First-principles data

At the a search for surface states (r²SCAN+rVV10) level, MgSrSbCl [P4/nmm, No. 129] (remark: may differ on a face or cut of like energy) shows a computed extension of empty surface states into the gap from the conduction band edge of 0.00 eV, a computed energy by which filled surface states extend into the bandgap of 0.14 eV and a computed energy range of the band gap covered by surface states of 0.14 eV.
According to a search for surface states (r²SCAN), Cu2BeSiSe2S2 [P1] (remark: may differ on a face or cut of like energy; a learned potential puts a cut that couldn't be used 0.09 J/m² lower) has a computed extension of empty surface states into the gap from the conduction band edge of 1.51 eV, a computed energy by which filled surface states extend into the bandgap of 0.32 eV and a computed energy range of the band gap covered by surface states of 1.83 eV.
According to a search for surface states (r²SCAN), ordered Ga$_{0.5}$Al$_{0.5}$As [P6$_3$mc, No. 186] (remark: may differ on a face or cut of like energy) has a computed extension of empty surface states into the gap from the conduction band edge of 0.00 eV, a computed energy by which filled surface states extend into the bandgap of 0.00 eV and a computed energy range of the band gap covered by surface states of 0.00 eV.
According to a search for surface states (r²SCAN), rock-salt barium oxide has a computed extension of empty surface states into the gap from the conduction band edge of 0.00 eV, a computed energy by which filled surface states extend into the bandgap of 0.00 eV and a computed energy range of the band gap covered by surface states of 0.00 eV.
At the a search for surface states (r²SCAN+rVV10) level, defect chalcopyrite Al$_2$CdTe$_4$ [I$\bar{4}$, No. 82] (remark: may differ on a face or cut of like energy) shows a computed extension of empty surface states into the gap from the conduction band edge of 0.00 eV, a computed energy by which filled surface states extend into the bandgap of 0.66 eV and a computed energy range of the band gap covered by surface states of 0.66 eV.
At the a search for surface states (r²SCAN) level, magnesium oxide (MgO) shows a computed extension of empty surface states into the gap from the conduction band edge of 1.34 eV, a computed energy by which filled surface states extend into the bandgap of 0.00 eV and a computed energy range of the band gap covered by surface states of 1.34 eV.
According to a search for surface states (r²SCAN), beta-zinc diphosphide [P2$_1$/c, No. 14] has a computed extension of empty surface states into the gap from the conduction band edge of 0.00 eV, a computed energy by which filled surface states extend into the bandgap of 0.00 eV and a computed energy range of the band gap covered by surface states of 0.00 eV.
According to a search for surface states (r²SCAN), 2H-SiC [P63mc] has a computed extension of empty surface states into the gap from the conduction band edge of 0.80 eV, a computed energy by which filled surface states extend into the bandgap of 0.02 eV and a computed energy range of the band gap covered by surface states of 0.82 eV.